compound  space group  system  method  electron effective mass [m_e]
Ba$_{2}$HfSe$_{4}$  P2$_{1}$/m  shear strain of +2.25% between the [100] and [010] directions  hybrid DFT (HSE06)  0.61